First-principles data

Crystal; Space group; Case; Functional; Remark; Result; measured
CaCdO2; R-3m; -; DFT (LDA); -; electron effective mass 0.30 electron masses; -
AgHSe; Aem2; -; HSE06+D3(BJ); "doubtful: it relaxed to a cell whose proportions differ from the given one's by over 8%; without LO-TO splitting"; highest zone-center phonon 2365 cm⁻¹; -
Ga4AlN2As3; R3m; (0001) in-plane biaxial strain of +0.5%; PET-OMat-S (machine-learned potential); -; volume 18.7 Å³ per atom; -
NaCuC2; P4/mmm; -; SG4; -; lowest optical phonon at the zone centre (negative if imaginary) 88.00 cm⁻¹; -
Mg2ZnCdTe4; Pm; -; DFT-PBEsol; -; "mean electronic relative permittivity 6.985; long-wavelength refractive index (mean over directions) 2.643"; -
Be2PN3; Cmc21; at 10 GPa; r2SCAN+D4; -; "lowest optical phonon at the zone centre (negative if imaginary) 334.8 cm⁻¹; mean electronic relative permittivity 4.326; long-wavelength refractive index (mean over directions) 2.080"; -
WZ InAs; -; +2% strain applied along the [11-20] axis; GFN1-xTB (tight binding); -; "energy relative to the unstrained cell 1.485 meV/atom; uniaxial stress, positive in tension 0.851 GPa"; -
Sb2GaN2As; P3m1; in the unit cell of In2GaN2As; DFT-PBEsol; -; density of states within about 0.2 eV of the Fermi level 0.402 states/eV per atom; -
BeAg2SnSe4; I-42m; on the lattice of BeAg2SnS4; DFT-r2SCAN; -; computed band gap 0.37 eV; -
Ga5Al2As4Sb3; R3m; (10-10) in-plane biaxial strain of -1.5%; SevenNet-0 (machine-learned potential); -; volume 25.9 Å³ per atom; -
VPd2Au; P4/mmm; -; DFT-PBEsol; -; "lattice constant a 2.746 Å; lattice constant c 7.798 Å; density 13.02 g/cm³; mean distance to the nearest neighbour 2.659 Å"; -
TaPt2; Cmcm; -; r2SCAN+SOC; -; formation energy -0.79 eV per atom; -
BaSrInGaAl2; Imm2; -; rMS-RPBEl; -; computed band gap 0.00 eV; -
Zr2S3Te; P3m1; -; r2SCAN+rVV10; -; bulk modulus 33 GPa; -
TaNiGa; I4mm; -; r2SCAN+rVV10; -; "resistivity times mean free path, ρλ (in the basal plane) 10.62 10⁻¹⁶ Ω m²; resistivity times mean free path, ρλ (along c) 10.83 10⁻¹⁶ Ω m²"; -
B2CS; I-42d; -; DFT-HSE06; -; computed smallest direct gap 2.217 eV; -
Al2Y; I4/mmm; -; DFT-PBEsol; doubtful; mean Fermi velocity 5.032 10⁵ m/s; -
MoP2; C2/m; -; AM05; -; density of states within about 0.2 eV of the Fermi level 0.216 states/eV per atom; -
Zr2Cu3In2; R-3m; -; DFT-PBEsol; -; "density of states within about 0.2 eV of the Fermi level 0.628 states/eV per atom; shear modulus (Hill average) 27.47 GPa; Young's modulus (Hill average) 75.80 GPa; elastic constant C11 156.7 GPa; elastic constant C12 95.72 GPa; elastic constant C13 75.49 GPa"; -
Na2YBiTe4; P2/m; -; mTASK; doubtful; electron effective mass 0.30 electron masses; -
Na2HgSiSSe3; Cm; -; DFT-PBEsol; without LO-TO splitting; highest zone-center phonon 500 cm⁻¹; -
Cu2In; Cmcm; (001) in-plane biaxial strain of +1.5%; DFT-PBEsol; -; volume 15.0 Å³ per atom; -
Ba2Cu; P-3m1; -; DFT-r2SCAN; -; phonon-limited resistivity at 300 K 48.6 μΩ cm; -
gamma-CuBr; F-43m; -; r2SCANh; -; computed band gap 1.71 eV; band gap = 3.0 eV (zincblende, direct, approximate)
CaO3; Aea2; +0.5% biaxial strain in the (001) plane; DFT-PBEsol; -; "energy relative to the unstrained cell 0.223 meV/atom; mean in-plane stress, positive in tension 0.607 GPa"; -
VZrCN; R3m; -; rSCAN; -; "density of states within about 0.2 eV of the Fermi level 0.437 states/eV per atom; mean Fermi velocity 4.088 10⁵ m/s"; -
ScBC; P63/mmc; -; DFT-r2SCAN; -; "lattice constant a 2.909 Å; lattice constant c 7.315 Å; density 4.198 g/cm³; mean distance to the nearest neighbour 1.947 Å"; -
Ta2Si; I4/mcm; (001) in-plane biaxial strain of +1.5%; DFT-r2SCAN; -; volume 16.3 Å³ per atom; -
MgZnGe2As4; Pc; -; DFT-HSE06; -; formation energy -0.28 eV per atom; -
L12 FePd3; Pm-3m; -; OFR2; -; magnetic moment 1.08 μB per atom; saturation moment per atom = 1.09 μB (Cu3Au type, 0 K, ordered state)
Zr2N2O; C2/m; -; PBEsol0; -; computed smallest direct gap 4.274 eV; -
PdNi2Al3; P4/mmm; -; DFT-PBEsol; -; resistivity times mean free path, ρλ (along c) 9.533 10⁻¹⁶ Ω m²; -